Computed values

We ran PET-OMat-S (machine-learned potential) on Sr<sub>2</sub>ScInTe<sub>4</sub> (P2/m) (remark: without LO-TO splitting) and found that its top optical phonon is 185 cm-1. We ran PET-OMat-S (machine-learned potential) on TaMoSi<sub>2</sub>C<sub>4</sub> (P3m1) (remark: without LO-TO splitting) and found that its top optical phonon is 783 cm-1. We ran PET-OMat-S (machine-learned potential) on Sc<sub>2</sub>InS (P6<sub>3</sub>/mmc) (remark: without LO-TO splitting) and found that its top optical phonon is 342 cm-1. We ran PET-OMat-S (machine-learned potential) on Zr<sub>2</sub>IrPt<sub>3</sub>Si<sub>4</sub> (P-4m2) (remark: without LO-TO splitting) and found that its top optical phonon is 474 cm-1. We ran DFT-r2SCAN on Sr₂UMgO₆ (Fm-3m) (remark: without LO-TO splitting) and found that its top optical phonon is 805 cm-1. We ran DFT-PBEsol on Na<sub>2</sub>H<sub>4</sub>AlO<sub>4</sub>Cl (P4/nmm) (remark: without LO-TO splitting) and found that its top optical phonon is 3521 cm-1. When Ti<sub>2</sub>Co<sub>3</sub>NiSi<sub>4</sub> (C222) is calculated with SevenNet-l3i5 (machine-learned potential) (remark: without LO-TO splitting), the top optical phonon is 544 cm-1. When Ti4Ag3 (I4/mmm) is calculated with EAM (force field) (remark: without LO-TO splitting), the top optical phonon is 256 cm-1. When Co<sub>8</sub>Ag (I4/mmm) is calculated with PET-OMat-S (machine-learned potential) (remark: without LO-TO splitting), the top optical phonon is 306 cm-1. When Hg<sub>2</sub>Ge<sub>2</sub>As<sub>3</sub>P (C2) is calculated with MACE-MPA-0 (machine-learned potential) (remark: without LO-TO splitting), the top optical phonon is 289 cm-1. When PtCuAl2 (Cmme) is calculated with PET-OMat-S (machine-learned potential) (remark: without LO-TO splitting), the top optical phonon is 391 cm-1. When MgLaPd2 (R-3m) is calculated with PET-MAD-S 1.6 (machine-learned potential) (remark: without LO-TO splitting), the top optical phonon is 271 cm-1. We ran DFT-PBEsol on ScGaAlN<sub>3</sub> (P3m1) (remark: without LO-TO splitting) and found that its top optical phonon is 701 cm-1. We ran DFT-PBEsol on Na<sub>2</sub>CdSiSe<sub>4</sub> (I-42m) (remark: without LO-TO splitting) and found that its top optical phonon is 432 cm-1. When V<sub>7</sub>Ir (Im-3m) is calculated with PET-OMAD-S (machine-learned potential) (remark: without LO-TO splitting), the top optical phonon is 302 cm-1. When CsClF (I4/mmm) is calculated with SevenNet-0 (machine-learned potential) (remark: without LO-TO splitting), the top optical phonon is 370 cm-1. When Ag<sub>3</sub>Mn<sub>3</sub>VSe<sub>8</sub> (R-3m) is calculated with PET-OMat-S (machine-learned potential) (remark: without LO-TO splitting), the top optical phonon is 220 cm-1. We ran MACE-MPA-0 (machine-learned potential) on Fe6C3N2 (R-3m) (remark: doubtful: it relaxed to a cell whose proportions differ from the given one's by over 8%; without LO-TO splitting) and found that its top optical phonon is 494 cm-1. We ran BEEF-vdW on Ti<sub>2</sub>SiBiTe<sub>2</sub> (P-4m2) (remark: without LO-TO splitting) and found that its top optical phonon is 263 cm-1. We ran optB86b-vdW on GeCO<sub>4</sub> (I-4) (remark: without LO-TO splitting) and found that its top optical phonon is 968 cm-1. When K<sub>2</sub>ZrTaO<sub>6</sub> (Fm-3m) is calculated with DFT-HSE06 (remark: without LO-TO splitting), the top optical phonon is 873 cm-1. When K<sub>2</sub>Ca<sub>2</sub>SbBi (P4mm) is calculated with PET-OMAD-S (machine-learned potential) (remark: without LO-TO splitting), the top optical phonon is 195 cm-1. When Ba4Mg3Al (P4/mmm) is calculated with DFT-HSE06 (remark: without LO-TO splitting), the top optical phonon is 154 cm-1. When In<sub>2</sub>Bi (Fm-3m) is calculated with DFT-r2SCAN (remark: doubtful: differences from other cells or methods may come from unequal k-meshes, smearings or other settings; without LO-TO splitting), the top optical phonon is 85 cm-1. When Sc<sub>8</sub>Sn<sub>4</sub>TeSe<sub>3</sub> (R-3m) is calculated with DFT-PBEsol (remark: without LO-TO splitting), the top optical phonon is 265 cm-1. When LiNbO3-type lithium tantalate is calculated with DFT-PBEsol (remark: without LO-TO splitting), the top optical phonon is 906 cm-1. When Ni<sub>5</sub>Pd<sub>2</sub>Zn (I4/mmm) is calculated with MACE-MPA-0 (machine-learned potential) (remark: without LO-TO splitting), the top optical phonon is 233 cm-1. When InAlPSb (P-4m2) is calculated with DFT-PBEsol (remark: without LO-TO splitting), the top optical phonon is 370 cm-1. We ran DFT-PBEsol on Ba<sub>2</sub>BiTaO<sub>6</sub> (C2/m) (+1% strain applied along the [100] axis) (remark: without LO-TO splitting) and found that its top optical phonon is 759 cm-1. When B<sub>2</sub>PAs (P3m1) (biaxial ε<sub>∥</sub> = +1.2%, (0001) plane) is calculated with DFT-PBEsol (remark: without LO-TO splitting), the top optical phonon is 754 cm-1. When Nb7Mo (I4/mmm) is calculated with DFT-PBEsol (remark: without LO-TO splitting), the top optical phonon is 233 cm-1. We ran SevenNet-0 (machine-learned potential) on Ti6C5S (C2/m) (remark: without LO-TO splitting) and found that its top optical phonon is 658 cm-1.